With r²SCAN+rVV10, we obtain for the band of the antisymmetric deformation of CH3 bonded to N (the lower in wavenumber of 2 such; one mode per cell) at the reacting site after the step SiMe3(NMe2) → SiMe3* + NMe2* on bare Cu(111) (0.9 nm² cell) (remark: such values missed their lab check in r2SCAN+rVV10; the product may have lower forms) a harmonic wavenumber of 1406 cm-1 and a harmonic wavenumber with D in place of H of 1009 cm-1. With r²SCAN ΔSCF on HSE06 geometries, we obtain for a Zn atom (bonded to 5 O at 1.89 to 2.25 Å; 3.0 Å from the defect's centre; 1.1 Å into the amorphous In3GaZn2O8 from the interface) at an O vacancy with added NH (charge +6; 0.7 Å into the amorphous In3GaZn2O8 from the interface) in a stack of a-HfO2/a-In3GaZn2O8 stack (remark: atoms' shifts narrowly missed their lab check; one small model of the interface; includes a wider rearrangement of the stack; atoms move off their sites; the passivant doesn't stay bonded at the defect; a lower structure may be missing) a core-level Zn 2p binding-energy shift (relative to the mean line inside the amorphous In3GaZn2O8 without the defect) of 1.33 eV. Calculations on one impact of a neutral 25 eV Ar atom on Si(111), with one CH3 on each top Si atom (incident along the normal, aimed at a point 0.1 Å from the highest Si atom, on a line that passes 0.96 Å from H 2.3 Å above the top and 0.99 Å from H 2.3 Å above the top, slab at 0 K, depths below the host's highest atom, negative above it) with r²SCAN molecular dynamics (remark: one trajectory, not a mean) yield a kinetic energy of the projectile (at 1.2 fs) of 25.01 eV, a kinetic energy of the projectile (at 7.1 fs) of 24.75 eV, a kinetic energy of the projectile (at 13.1 fs) of 22.38 eV, a kinetic energy of the projectile (at 19.8 fs) of 13.17 eV, a kinetic energy of the projectile (at 31.5 fs) of 2.32 eV and a kinetic energy of the projectile (at 72.1 fs) of 0.40 eV. With HSE06, we obtain for Mg on Si's site next to Si on N's site in β-Si3N4 [P63/m] (on the N site with 3 Si neighbours at a mean 1.74 Å, net spin 1 μB at charge +2 and 0 μB at charge +1, in a metastable form at charge +1) (remark: it has rearranged away from the named sites; a lower electronic state was found; other motions may carry the capture; such barriers missed their lab check, and real ones can be far lower) a Marcus capture barrier (electron capture at charge +2) of 0.79 eV. Calculations on an O atom (bonded to 1 In and 3 Zn; 2.90 Å from the defect) at an O vacancy with one H 3.4 Å away (charge -1; as H on metal; the missing O was bonded to 4 Zn; the metals nearest to the vacant site are In at 1.8 Å, Zn at 1.9 Å, Zn at 1.9 Å, Zn at 2.7 Å and Zn at 3.1 Å) in non-crystalline In-Zn oxide of metal composition In:Zn = 1:3 with HSE06 on r²SCAN geometries (remark: such values missed their lab check; a learned potential made the glass; it may ionize in a larger cell; metals trap two of the electrons, and in HSE06 such forms are almost never as stable as charge +1) yield a quadrupole coupling C_Q of ¹⁷O of -2.23 MHz. Calculations on a surface Zn atom (bonded to 3 O, and to N of the adsorbate; 1.4 Å below the adsorbate-free surface's top heavy atom) beside intact adsorbed pyridine on hydroxylated wz-ZnO(0001) (5.6 μ-OH nm⁻²) (coverage 0.92 × 10¹⁴ cm⁻²) with PBEsol ΔSCF on r²SCAN+rVV10 geometries (remark: the slab has an unscreened polarization field; the slab's own field lowers the top's lines by roughly 0.2 eV against the substrate's; a bond of the surface opens) yield a core-level Zn 2p3/2 binding-energy shift (relative to the substrate's own line) of 0.27 eV. Calculations on an In atom (bonded to 6 O; 3.12 Å from the defect) at an O vacancy (charge +2; the missing O was bonded to 3 In; nearest metals In at 2.2 Å, In at 2.3 Å, In at 2.4 Å, In at 3.1 Å and In at 3.2 Å) in glassy In2O3 with HSE06 on r²SCAN geometries (remark: such values missed their lab check, which had only other elements; a learned potential made the glass) yield a quadrupole coupling C_Q of ¹¹⁵In of -77 MHz. Calculations on Pca2_1 HfO2:(Al,Gd) with 6.25% Al and 6.25% Gd on the cation sublattice and 3.12% charge-compensating V_O on the O sublattice (zero stress, one Hf28Al2Gd2O62 special quasirandom structure (SQS)) with PBEsol (remark: not checked against measurements; the polar phase is strongly distorted) yield a mean optical permittivity of 4.97. Calculations on a substrate-free ZrO2 film with a thickness of 8 cation layers, cut parallel to the (011) plane of the polar Pca21 crystal ([001] polar axis, oxygen replaced with nitrogen on the positive face and with fluorine on the negative, 1 per face per 38 Å² cell) with PBEsol on r²SCAN+rVV10 geometries (remark: not checked against measurements) yield a vacuum level at the polarization's positive face minus that at its negative face of -0.21 eV. Calculations on the etch step (*C)2(*CH)CH + HF(g) → (*C)2(*CH)CF + H2(g) (HF replacing H) on H-terminated diamond(100)-(2×1), one H per dimer atom (periodic slab with a lateral area of 1.01 nm²) with r²SCAN+rVV10 (remark: this method missed its lab check on barriers) yield an activation barrier (from the adsorbed state) of 3.92 eV, a transition-state energy (relative to the separated reactants) of 3.74 eV, a reverse barrier (from the adsorbed products) of 3.15 eV and an overall barrier (largest rise from any state to a later one, desorption included) of 3.92 eV. Calculations on an O atom (bonded to 1 In and 3 Zn; to 1 In and 2 Zn without the defect; 2.78 Å from the defect) at interstitial H (charge -1; as a hydroxyl; nearest metals Zn at 2.4 Å, Zn at 2.4 Å, Zn at 2.6 Å, Zn at 2.8 Å and In at 2.9 Å) in non-crystalline In-Zn oxide of metal composition In:Zn = 1:5 with r2SCAN (remark: such values missed their lab check; a learned potential made the glass; it may ionize in a larger cell; metals trap two of the electrons, and in HSE06 such forms are almost never as stable as charge +1) yield a quadrupole coupling C_Q of ¹⁷O of 2.65 MHz and a field-gradient asymmetry η of 0.36. With optB88-vdW//rev-vdW-DF2, we obtain for the reaction 2 MoOCl4(g) + 9/2 H2(g) + NH3(g) → Mo2N(s) + 8 HCl(g) + 2 H2O(g) (remark: this method missed its lab check, putting depositions too far uphill) an electronic reaction energy of 1.95 eV, a reaction free energy with each gas at 1 bar (200 °C) of 0.17 eV, a reaction free energy with each gas at 1 bar (300 °C) of -0.21 eV and a reaction free energy with each gas at 1 bar (400 °C) of -0.58 eV. With r2SCAN, we obtain for C_i–Cl_C in 4H-silicon carbide (at the h site of C, total magnetic moment 1 μ_B for q = 0 and 0 μ_B for q = -1) (remark: it has rearranged away from the named sites; such values missed their lab check) an emission width at 0 K (hole capture at charge -1) of 0.45 eV. With HSE06, we obtain for an As dangling-bond site (back-bonded to one As, one Ga and one In) with the As replaced by O, near the Al2O3/As-terminated In0.5Ga0.5As(001) interface (interface 2: In0.5Ga0.5As(001)/Al2O3, lower In0.5Ga0.5As face, As termination, 1.3 Å into In0.5Ga0.5As) (remark: one site in one model; the defect moves or rebonds away from this site) a net spin moment (charge state -2) of 0.00 μB, a length of the O atom's shortest bond, to Ga (charge state -2) of 1.764 Å and an intrinsic atomic orbital (IAO) charge of the O atom (charge state -2) of -0.82 e. Calculations on a Ga atom (bonded to 4 O; 3.92 Å from the defect) at an O vacancy holding two H (charge +2; as one H on metal and a hydroxyl; the missing O was bonded to 2 In and 2 Zn; nearest metals In at 2.1 Å, In at 2.1 Å, Zn at 2.2 Å, Zn at 2.5 Å and Ga at 3.4 Å) in a-InGaZnO4 obtained at a quenching rate of 3 K ps⁻¹ with r2SCAN (remark: not checked against measurements; a learned potential made the glass; without the cell's charged background, about 0.2 eV higher per unit of positive charge; with the core hole its sign may differ) yield an initial-state Ga 1s binding-energy shift (relative to its element's mean in the defect-free film) of 0.29 eV and an initial-state Ga 1s binding-energy shift (relative to the same atom without the defect) of 0.19 eV. With r²SCAN on r²SCAN+rVV10 geometries, we obtain for Mo-site-doped 2H-MoS2 (P63/mmc) with an atomic ratio Ti/(Mo + Ti) of 2% (3.7×10²⁰ cm⁻³) (bulk layered material, ordered neutral dopants, lattice constants fixed at pristine r2SCAN+rVV10 values, SOC neglected) (remark: not checked against measurements; its carriers just fill a band of the ordered array, and might be free in a random alloy) an energy of the conduction valley at K relative to the band edge (undoped host) of 0.064 eV and a change on doping in the energy of the conduction valley at K relative to the band edge of -0.003 eV. With r²SCAN+rVV10, we obtain for wurtzite ZnO co-doped with Na (4.17% of cation sites) and Al (4.17% of cation sites) (zero stress, one Zn44Na2Al2O48 special quasirandom structure (SQS)) a mean internal parameter u of 0.3802. Calculations on a B_Ga center in luzonite AlAs4Ga3 (alloy with an ordered atomic arrangement) with r2SCAN yield a Bader charge of the B atom (defect charge 0) of 0.25 e. With TASK on r²SCAN+rVV10 geometries, we obtain for (001)-oriented polar orthorhombic Hf0.5Zr0.5O2 (space group Pca2_1) between short-circuited tantalum-terminated TaN(111) electrodes (8 cation planes thick, ordered alloy, rock-salt TaN strained to fit the film, abrupt single-domain model, polarization counted from cubic fluorite, with 1/2 O removed for each outermost cation at its top interface) (remark: not checked against measurements; an electrode reconstructed) a difference between the polarities in the two interfaces' mean electron barrier (polarized up minus down) of -0.91 eV. Calculations on one N2 molecule in boron-doped amorphous silica (4 B per 15 Si, Si30B8O72 supercell) (static geometry at the minimum-energy site of one simulation cell, centre 3.22 Å from the closest atom of the guest-free glass, closest contact N···O = 3.06 Å) with r²SCAN+rVV10 (remark: the glass is a bond-switching model) yield a harmonic wavenumber of the guest with the glass held still (highest mode) of 2500 cm-1, a harmonic wavenumber of the guest with the glass held still (2nd highest mode) of 110 cm-1, a harmonic wavenumber of the guest with the glass held still (3rd highest mode) of 80 cm-1, a harmonic wavenumber of the guest with the glass held still (4th highest mode) of 70 cm-1, a harmonic wavenumber of the guest with the glass held still (5th highest mode) of 40 cm-1 and a harmonic wavenumber of the guest with the glass held still (6th highest mode) of 40 cm-1. Calculations on P_In–Mg_In in InP (indium phosphide) (charge +1, Cs symmetry, local vibrational mode: the 2nd highest of 12 found about its light atoms) with r2SCAN (remark: further local modes may be missing) yield an isotope shift of the harmonic wavenumber (²⁶Mg in place of ²⁴Mg at the defect's Mg) of -0.3 cm-1. With HSE06 ΔSCF on r²SCAN+rVV10 geometries, we obtain for a Mo atom (bonded to 6 F, and to 2 O of the surface) of intact adsorbed MoF6 on hydroxylated monoclinic HfO2(-111), with 2.3 terminal OH, 2.3 bridging OH and 2.3 H2O per nm² (coverage 0.76 per nm²) (remark: its lab check passed, but had no case like this; its calibration, in a metal, may not carry over; a bond of the surface opens; less sure, as electrons probably drifted into a level that the hole pulls down; functionals disagree widely; less sure for a transition metal in a compound) a core-level Mo 3d5/2 binding energy (from the vacuum level of the adsorbate-free surface, calibrated to one measured line) of 240.57 eV. Calculations on a surface Ti atom (bonded to H and 8 Si; level with the adsorbate-free surface's top heavy atom) beside intact adsorbed SiH3Cl on pristine (001) facet of C54-type TiSi2 (coverage 0.64 × 10¹⁴ cm⁻²) with RPBE ΔSCF on r²SCAN+rVV10 geometries (remark: its lab check passed, but had no case like this; the thin slab distorts; the surface is metastable, as it has a lower form; its calibration, in a metal, may not carry over; at best metastable, as a reacted form is lower) yield a core-level Ti 2p3/2 binding energy (from the Fermi level, calibrated to one measured line) of 453.93 eV. With ωB97M-V/SMD//B3LYP-D4, we obtain for the aqueous cleavage of the Si-N bond of Si(OH)3-NHSiH3 (a cluster model of silicon nitride) by HF (2 further explicit waters, etchant at 1 mol/L, associative path) (remark: this method missed its lab check) an electronic energy of the reactant complex relative to the separated reactants of -34.3 kJ/mol, an electronic energy of the first transition state relative to the separated reactants (Si-F forms) of -14.8 kJ/mol, an electronic energy of the intermediate relative to the separated reactants (adduct) of -86.7 kJ/mol, an electronic energy of the second transition state relative to the separated reactants (Si-N breaks) of -69.5 kJ/mol and an electronic energy of the product complex relative to the separated reactants of -89.8 kJ/mol. Calculations on an Mo atom dissolved interstitially in amorphous GeSe (q = +6 e, Fermi level in mid-gap, arithmetic mean over the global-minimum sites of the cells) with r2SCAN (remark: not checked against measurements; a learned potential made the glass; an electronic state is unsure) yield a solution energy (against bulk Mo) of 3.63 eV and a solution energy (against a free Mo atom) of -1.98 eV. With r2SCAN, we obtain for F_i–Na_Ca in alpha-calcium fluoride (charge state 0) a Bader charge of F (one atom 3.2 Å from the defect's centre) of -0.84 e, a Bader charge of Ca (one atom 3.4 Å from the defect's centre) of 1.68 e, a Bader charge of Ca (mean over 2 atoms 3.6 Å from the defect's centre) of 1.69 e, a Bader charge of F (mean over 2 atoms 3.8 Å from the defect's centre) of -0.85 e, a Bader charge of F (one atom 4.0 Å from the defect's centre) of -0.85 e and a Bader charge of F (one atom 4.1 Å from the defect's centre) of -0.75 e. Calculations on Si–H bond cleavage in SiH2(OH)-H by OH⁻ in aqueous solution (extra explicit waters: 3, etchant: 1 M, mechanism: associative, path: alternative to the lowest found) with ωB97M-V/SMD//B3LYP-D4 (remark: this method missed its lab check) yield a Gibbs energy barrier at 25 °C (largest rise from the reactants or any minimum reached first) of 64.9 kJ/mol. Calculations on an Ag_Y center in rhombohedral yttrium oxyfluoride (chemical potentials referenced to the elemental phases) with r²SCAN with HSE06 band edges (remark: not checked against measurements) yield a formation energy with Fermi level in mid gap of 9.42 eV and a most stable charge with Fermi level in mid gap of -2 e. Calculations on the etch step *InBr2 + HBr(g) → *InBr2-Br + H (on 1 Br) (HBr splitting its H-Br bond; once the site has reacted with 2 HBr) on bare InAs(110) (1.57 nm² cell) with r²SCAN+rVV10 (remark: its k-points omit Γ, so the gap may be too wide; the reference surface relaxed to a lower form; the site starts with other ligands than the equation's) yield a highest occupied level of the slab (before the step, relative to vacuum) of -5.90 eV and a lowest unoccupied level of the slab (before the step, relative to vacuum) of -4.19 eV. With r²SCAN+rVV10, we obtain for a gain peak (mostly the antisymmetric C-H stretch of CH3 bonded to C; the lower in wavenumber of 2 such) in the infrared difference spectrum (after less before, reacting groups only, field normal to the surface, 20 cm-1 line width) of the step ZnEt2 → ZnEt* + Et* on bare Rh(111) (1.0 nm² cell) (remark: such values missed their lab check in r2SCAN+rVV10; the product may have lower forms) a harmonic wavenumber of 2991 cm-1. Calculations on a Ga atom (bonded to 3 O at 1.83 to 1.94 Å and 1 In at 2.64 Å; 2.3 Å from the defect's centre; 6.8 Å into the amorphous InGaZnO4 from the other interface) at an O vacancy with added 2 H (charge +2; 5.1 Å into the amorphous InGaZnO4 from the interface) in a stack of amorphous HfO2 on amorphous InGaZnO4 with r²SCAN ΔSCF on HSE06 geometries (remark: atoms' shifts narrowly missed their lab check; one small model of the interface; includes a wider rearrangement of the stack; the passivant doesn't stay bonded at the defect) yield a core-level Ga 2p binding-energy shift (relative to the same atom without the defect) of 0.24 eV. Calculations on wurtzite AlN with Mg on 8.33% of the cation sites and Ti on 8.33% of the cation sites ((0001) film at -2% biaxial strain, one quasi-random Al40Mg4Ti4N48 cell, lowest unconstrained path found for polarization reversal in 48 formula units) with LDA (remark: not checked against measurements) yield a switching barrier of 90.1 meV per formula unit.